Calculated properties

With DD-PBE0 on r2SCAN geometries, we obtain for a single Rh interstitial in bond-switching amorphous SiO2 of ordinary density (q = +3, E_F = E_g/2 above the VBM, average of the lowest-energy sites of all cells) (remark: not checked against measurements; the glass is a bond-switching model) a solution energy (against a free Rh atom) of 4.95 eV. Calculations on diffusion of the interstitial F along the (110) twin boundary in MnP-type NiSi with DFT (PBEsol) (remark: not checked against measurements; some host atoms leave their sites in the lowest form) yield a segregation energy from the same defect in bulk NiSi (negative if bound) of -0.92 eV. Calculations on Br transfer to the surface (NbBr5* → NbBr4* + Br*) on the Si-terminated NbSi2(10-12) slab with a preadsorbed H layer of 9.8 atoms nm⁻² (slab cell with a surface area of 1.53 nm²) with harmonic transition-state theory on r2SCAN+rVV10//rev-vdW-DF2 (remark: the same calculation in rev-vdW-DF2 missed its lab check on clean surfaces' barriers; the surface itself rearranges; the layer rearranges into a higher form than its reference, and a lower one may exist; may be too fast, as any rise to the separated fragments isn't counted) yield a log10 of the reaction probability per collision from the gas (300 °C, if the layer doesn't block it) of 0.0. Calculations on an O atom (bonded to 4 Zn; 3.89 Å from the defect) at interstitial H (charge -1; as a hydroxyl; nearest metals Ga at 2.4 Å, Zn at 2.6 Å, Zn at 2.7 Å, Zn at 2.8 Å and Zn at 2.8 Å) in amorphous Ga-Zn oxide (Ga:Zn = 1:5) with LAK on r2SCAN geometries (remark: such values missed their lab check; a learned potential made the glass; metals trap two of the electrons, and in HSE06 such forms are almost never as stable as charge +1; includes a lasting rearrangement of the glass) yield a quadrupole coupling C_Q of ¹⁷O of -2.07 MHz. With RPBE, we obtain for an isolated Mo adatom at the A step of stepped Zn(0001) (square microfacet) (remark: the same calculation in r2SCAN+rVV10 missed its lab check on metal adatoms; the adatom is metastable, as it's lower once it enters or rearranges the surface; the adatom is partly embedded, or the surface buckles under it; probably depends on the cell's size; functionals disagree on its spin) an adsorption energy at the step's foot, from the free atom (negative if bound) of -3.354 eV. Calculations on the reaction Sc* + 3 F* + 2 Htfac(g) → Sc vacancy + ScF(tfac)2(g) + 2 HF(g) (tfac = trifluoroacetylacetonate) at a top Sc atom (originally bonded to 5 F) on ScF3(100) at its fivefold site (1.62 nm² cell) with RPBE//r2SCAN+rVV10 (remark: r2SCAN+rVV10 missed its lab check on which materials etch; includes a rearrangement of the surface; the vacancy's form may be peculiar to r2SCAN+rVV10) yield an overall reaction energy per atom removed of 3.99 eV. With CCSD(T)//ωB97X-D3(BJ), we obtain for gaseous Pt(MeCp) (name: (methylcyclopentadienyl)platinum) (remark: not checked against measurements; includes a large, rough spin-orbit shift) an anion vertical detachment energy (the anion is rearranged) of 1.98 eV. With DFT (r2SCAN), we obtain for Co substituting for Al at the Σ3 (112)[1-10] symmetric tilt grain boundary in L12 Al3Sc (1.22 solute atoms per nm²) a shortest Co-Al distance of 2.53 Å, a shortest Co-Sc distance of 2.70 Å, a Bader charge of the Co solute of -1.49 e and an expansion normal to the boundary, relative to the clean one of -0.05 Å. Calculations on the He interstitial (He_i) in nickel monoaluminide (NiAl) in Pm-3m (in a 1 bar helium atmosphere, barring compound formation) with DFT (r2SCAN) (remark: not checked against measurements) yield a log10 of the solubility in He atoms per host atom (100 °C) of -73.7, a log10 of the solubility in He atoms per host atom (400 °C) of -43.2 and a log10 of the solubility in He atoms per host atom (800 °C) of -29.1. Calculations on the first transition state in the aqueous cleavage of the Si-O bond of Si(OH)3-OAs(OH)2 (a cluster model of arsenic-doped oxide) by HF with HCl (3 further explicit waters, etchant at 1 mol/L, its parts already together, associative path; at this point: Si-F forms and H transfer) with ωB97M-V/SMD//B3LYP-D4 yield a Si-O Wiberg bond order (bond to the leaving group) of 0.75, an intrinsic atomic orbital charge on the central Si of 1.91 e, an intrinsic atomic orbital charge on the leaving O of -0.95 e and a Si-F Wiberg bond order (forming bond) of 0.19. With harmonic transition-state theory on rev-vdW-DF2, we obtain for H atom transfer from adsorbed CH2C to the Al-terminated Ni2Al3(10-11) surface, leaving CHC* (remark: this method missed its lab check on barriers) a log10 of the forward rate constant in s⁻¹ (200 °C) of -2.3, a log10 of the forward rate constant in s⁻¹ (300 °C) of 0.4, a log10 of the forward rate constant in s⁻¹ (400 °C) of 2.4 and a log10 of the backward rate constant in s⁻¹ (300 °C, per site at unit coverages) of 4.2. With r2SCAN on r2SCAN+rVV10 geometries, we obtain for a polar o-phase (Pca21) HfO2 (001) film with 6 layers of metal ions and vacuum on both sides (Ps ∥ c, 1×2, 2 OH⁻ added on the face the polarization points toward and 2 H⁺ on the opposite face, 1 Nb for Hf with 1 N for O per 52 Å² cell, dopants in the first cation layer at the face the polarization points away from) (remark: not checked against measurements) a solution energy (taking up monoclinic NbON and giving off monoclinic HfO2) of -0.846 eV per Nb.